Calculated properties

WSe3 [P4/ncc] | rev-vdW-DF2 (remark: doubtful) | structural energy difference relative to the P-421m form -92.67 meV per atom
hexagonal WO3 [#191] | SevenNet-0 (machine-learned potential) | structural energy difference relative to the P-421m form 6.49 meV per atom
TiVO4 [#119], initialized as orthorhombic Pmn2_1 | PBE (remark: doubtful: it includes the strain energy of another functional's geometry) | structural energy difference relative to the P-421m form 7.55 meV per atom